{"compound": "tetragonal (P42/nmc) HfO2 co-doped with 12.5 at.% La and 6.25 at.% W (cation basis)", "system": "stress-free, one quasi-random Hf26La4W2O64 cell", "method": "DFT (r2SCAN)", "remark": "not checked against measurements; the tetragonal cell is distorted, and is tetragonal only on average", "ε∞ (mean)": 4.72}
{"compound": "vacancy-compensated Al-doped Hf0.5Zr0.5O2 (monoclinic, P21/c) with 12.5% Al on cation sites and 3.12% vacancies on O sites", "system": "clamped to the polar phase's (111) plane at +2% biaxial strain, in its own lowest orientation, one quasi-random Hf14Zr14Al4O62 cell", "method": "r2SCAN+rVV10", "remark": "not checked against measurements", "ε∞ (mean)": 4.67}
{"compound": "HfO2:Cr (Pca2₁, 18.8% cation-site substitution, 4.69% of O sites vacant for charge balance)", "system": "stress-free, one quasi-random Hf26Cr6O61 cell", "method": "DFT (r2SCAN)", "remark": "not checked against measurements", "ε∞ (mean)": 4.83}
{"compound": "polar orthorhombic (Pca21) HfO2 with Ti on 9.38% of the cation sites", "system": "stress-free, one quasi-random Hf29Ti3O64 cell", "method": "DFT (r2SCAN)", "remark": "not checked against measurements", "ε∞ (mean)": 4.88}
{"compound": "polar orthorhombic (Pca21) HfO2 with Ba on 6.25% of the cation sites and compensating vacancies on 3.12% of the O sites", "system": "stress-free, one quasi-random Hf30Ba2O62 cell", "method": "DFT (r2SCAN)", "remark": "not checked against measurements", "ε∞ (mean)": 4.65}
{"compound": "tetragonal (P42/nmc) Hf0.5Zr0.5O2 co-doped with Gd on 12.5% and Ge on 6.25% of the cation sites, with compensating vacancies on 3.12% of the O sites", "system": "stress-free, one quasi-random Hf13Zr13Gd4Ge2O62 cell", "method": "DFT (r2SCAN)", "remark": "not checked against measurements; the tetragonal cell is distorted, and is tetragonal only on average", "ε∞ (mean)": 4.73}
{"compound": "polar Pca2₁ phase of HfO2 with 12.5 cat.% Te", "system": "stress-free, one quasi-random Hf28Te4O64 cell", "method": "r2SCAN+rVV10", "remark": "not checked against measurements", "ε∞ (mean)": 5.00}
{"compound": "tetragonal P42/nmc HfO2 co-doped with Ta on 3.12% of cation sites and N on 1.56% of anion sites", "system": "stress-free, one quasi-random Hf31TaO63N cell", "method": "hybrid DFT (HSE06)", "remark": "not checked against measurements; the tetragonal cell is distorted, and is tetragonal only on average; the cell is held, and may deform if free", "ε∞ (mean)": 4.43}